Q: What does r²SCAN give for Mn2Co [#12] (remark: metallic, and in good metals electrons carry most of the heat)?
A: The B/G is 1.75, the longitudinal speed of sound is 5.22 km s⁻¹, the transverse sound velocity is 2.97 km s⁻¹, the mean sound velocity vm is 3.30 km s⁻¹, the Debye characteristic temperature is 423 K and the amorphous limit of the lattice thermal conductivity is 1.1 W m-1 K-1.

Task: estimate the r²SCAN+rVV10 result for Tl2SeBr6 [#87].
Answer: B/G 3.27, longitudinal speed of sound 2.31 km s⁻¹, transverse sound velocity 1.08 km s⁻¹, mean sound velocity vm 1.21 km s⁻¹, Debye characteristic temperature 116 K and amorphous limit of the lattice thermal conductivity 0.26 W m-1 K-1

Q: What does r²SCAN+rVV10 give for C4H2O4N2 [#14]?
A: The B/G is 1.79, the longitudinal speed of sound is 4.62 km s⁻¹, the transverse sound velocity is 2.61 km s⁻¹, the mean sound velocity vm is 2.90 km s⁻¹, the Debye characteristic temperature is 409 K and the amorphous limit of the lattice thermal conductivity is 1.2 W m-1 K-1.

Task: estimate the r²SCAN result for LaScNi2 [Amm2] (remark: metallic, and in good metals electrons carry most of the heat).
Answer: B/G 2.91, longitudinal speed of sound 4.03 km s⁻¹, transverse sound velocity 1.96 km s⁻¹, mean sound velocity vm 2.20 km s⁻¹, Debye characteristic temperature 244 K and amorphous limit of the lattice thermal conductivity 0.61 W m-1 K-1

Q: What does r²SCAN give for Sc4PS3 [#221] (remark: metallic, and in good metals electrons carry most of the heat)?
A: The B/G is 1.59, the longitudinal speed of sound is 7.43 km s⁻¹, the transverse sound velocity is 4.34 km s⁻¹, the mean sound velocity vm is 4.82 km s⁻¹, the Debye characteristic temperature is 548 K and the amorphous limit of the lattice thermal conductivity is 1.3 W m-1 K-1.

Task: estimate the r²SCAN+rVV10 result for AsN2Se2 [C2/m] (remark: metallic, and in good metals electrons carry most of the heat).
Answer: B/G 2.13, longitudinal speed of sound 2.82 km s⁻¹, transverse sound velocity 1.52 km s⁻¹, mean sound velocity vm 1.69 km s⁻¹, Debye characteristic temperature 179 K and amorphous limit of the lattice thermal conductivity 0.41 W m-1 K-1

Task: estimate the r²SCAN result for Hf2Ni2Rh4B [I4/mmm] (remark: metallic, and in good metals electrons carry most of the heat).
Answer: B/G 2.44, longitudinal speed of sound 5.39 km s⁻¹, transverse sound velocity 2.77 km s⁻¹, mean sound velocity vm 3.10 km s⁻¹, Debye characteristic temperature 388 K and amorphous limit of the lattice thermal conductivity 1.1 W m-1 K-1

Q: What does r²SCAN give for Ba2Sc2O5 [#123]?
A: The B/G is 2.31, the longitudinal speed of sound is 5.93 km s⁻¹, the transverse sound velocity is 3.11 km s⁻¹, the mean sound velocity vm is 3.48 km s⁻¹, the Debye characteristic temperature is 413 K and the amorphous limit of the lattice thermal conductivity is 1.1 W m-1 K-1.